First-principles data

| Formula | Case | Method | Remark | d_Si-H [Å] | Minimum Si–Si bond length [Å] | Maximum Si–Si bond length [Å] |
|---|---|---|---|---|---|---|
| bare Si(100), with buckled dimers (p(2×2)) | surface Si atom (bonded to H and 3 Si; 0.3 Å below the adsorbate-free surface's top heavy atom) beside reacted EtSH (split into C2H5S (on Si) and H (on Si)), coverage 0.85 per nm² | r²SCAN+rVV10 | other products may be lower | 1.49 | 2.36 | 2.41 |